Simulation summary

formula & space group & system & method & volume per atom [Å3/atom] \\
\hline
trimagnesium dinitride (Mg$_{3}$N$_{2}$) & R$\bar{3}$c, #167 & +1% uniaxial strain parallel to [0001] & PET-MAD-S 1.6+D3(BJ) (machine-learned potential) & 12 \\
InGa$_{4}$Sb$_{3}$Te$_{3}$ & Pmm2, #25 & - & DFT-r2SCAN & 32 \\
LaBrI$_{2}$ & Cmcm, #63 & - & rVV10 & 37 \\
BeCd$_{3}$S$_{2}$Se$_{2}$ & R3m, #160 & -0.5% equibiaxial strain in (10$\bar{1}$0) & DFT-PBEsol & 23 \\
K$_{2}$CaCdSb$_{2}$ & P$\bar{4}$m2, #115 & -1.2% uniaxial strain parallel to [100] & DFT-r2SCAN & 35 \\
Pb$_{7}$STe$_{6}$ & R$\bar{3}$m, #166 & - & DFT-PBEsol & 32 \\
delafossite YCuO$_{2}$ & R$\bar{3}$m, #166 & - & DFT-r2SCAN & 15 \\
Al5P3AsSb & R3m & - & SevenNet-0 (machine-learned potential) & 23 \\
Ti4RuPd & P4/mmm & -3% biaxial strain in the (001) plane & DFT-r2SCAN & 15 \\
Cs4SiGeS6 & Cm & at 4 GPa & DFT-HSE06 & 29 \\
In$_{5}$Al$_{2}$Sb$_{3}$As$_{4}$ & R3m, #160 & - & DFT-r2SCAN & 30 \\
ordered ZnSe$_{0.25}$Te$_{0.75}$ & R3m, #160 & - & PBEsol+D3(BJ)+U & 25 \\